Q: What does r2SCAN meta-GGA give for AlAg (No. 198)?
A: The DOS near EF (about ±0.2 eV) is 0.203 states/eV per atom.

Q: What does DFT (PBEsol) give for half-Heusler PdGdSb?
A: The cell volume per atom is 23.4 Å³ per atom.

Task: estimate the HSEsol+SOC result for Cs2GeP2 (No. 72) (-1.2% (100) biaxial strain).
Answer: cell volume per atom 32.7 Å³ per atom

Task: estimate the HSE06 hybrid DFT result for SnZnSr (No. 194).
Answer: DOS near EF (about ±0.2 eV) 0.179 states/eV per atom

Q: What does DFT (PBEsol) give for Zr2C (R-3m)?
A: The elastic Debye temperature θD is 431.4 K.

Task: estimate the MACE-MPA-0+D3(BJ) (machine-learned potential) result for In3TlH4O4 (No. 1).
Answer: G_VRH 11.06 GPa, E_Hill 29.82 GPa and Poisson's ratio (Voigt–Reuss–Hill average) 0.348

Q: What does DFT-LDA give for Cs3Au2Br (Immm)?
A: The CBM effective mass is 0.45 mₑ.

Q: What does DFT (PBEsol) give for Al3CoTa2 (No. 166) (uniaxial strain ε = -0.5% along [11-20])?
A: The cell volume per atom is 14.4 Å³ per atom.